We ran r²SCAN on Ti2Ta4Nb5 in P-1 and found that its B0 is 172 GPa.

When KNiH9C2O10 in P-1 is calculated with r2SCAN+U, the magnetic moment at the Ni site is 1.73 μB.